crystal, symmetry, theory, theoretical Eg [eV]
ordered Zr₀.₅Hf₀.₅O₂, P2/c, r2SCAN+D3(BJ)-ATM, 4.72
Zr₂NiZnAl₂, C2/m, DFT-PBE, 0.00